First-principles data

According to HSE06 hybrid DFT, Nd₃CuSnSe₇ (P6₃, #173) has a formation energy from the elements of -1.52 eV atom⁻¹.
According to r2SCAN meta-GGA, Ho2Au3Al4Si2 (Cmmm) has an incompressibility of 115 GPa.
At the r2SCAN meta-GGA level, ordered Mg₀.₅Cd₀.₅Se (P4̄m2, #115) shows a cell volume per atom of 27.5 Å3/atom.
At the r²SCAN, against HSE06's band edges level, aluminum at an interstitial site in thortveitite-type indium pyrosilicate shows a deepest defect level measured from the nearest band edge of 1.12 eV.
At the r2SCAN meta-GGA level, SrCa₂Ti₂O₇(1 1 0) surface (Cmc2₁, #36) shows a surface energy γ of 1.21 J/m^2.
At the r²SCAN+rVV10 level, SrTcP (P4/nmm) shows a cell volume per atom of 24.3 Å3/atom.
At the r2SCAN meta-GGA level, ErCo2In (Pmma) shows a lowest antisite pair formation energy of 1.34 eV.
When ScAl2 (Fd-3m) is measured, the density is 3.017 g/cm³ (X-ray density). At the r2SCAN meta-GGA level, C15 ScAl2 (Fd-3m) shows a density ρ of 3.05 g cm⁻³, a decomposition energy (negative if stable) of -52 meV atom⁻¹, a cohesive energy of 4.27 eV atom⁻¹ and a DOS at the Fermi level of 0.57 per eV per atom.
At the RPBE level, fluorite-type platinum dialuminide(1 1 1) surface (Fm3̄m, #225) shows a H adsorption energy (RPBE) of -0.08 eV, a ΔE_CO* (RPBE) of -0.46 eV and a RPBE adsorption energy of H relative to that of CO of 0.38 eV.
According to r2SCAN meta-GGA, CsAg₂In (Pmmn, #59) has a cell volume per atom of 33.9 Å3/atom.
According to r2SCAN meta-GGA, one-dimensional long-period superstructure PdCu₃ (P4/mmm, #123) has a formation energy from the elements of -0.10 eV atom⁻¹.
At the r2SCAN meta-GGA level, the (110) surface of MgCdZn2O4 (Pm) shows a surface energy γ of 1.05 J/m^2.